low-density amorphous InGaZnO4 (5.53 g/cm³), Zn atom (neighbours O at 1.86, 1.92, 2.08 and 2.09 Å; nearest metal Zn at 2.89 Å; 2.42 Å from the defect) at interstitial H (charge +1; as a hydroxyl; nearest metals Zn at 2.4 Å, Zn at 2.4 Å, Zn at 2.4 Å, Ga at 2.4 Å and In at 2.7 Å) by r2SCAN (remark: such values missed their lab check; a learned potential made the glass) -> C_Q (e²qQ/h) of ⁶⁷Zn -34.8 MHz, EFG tensor asymmetry 0.21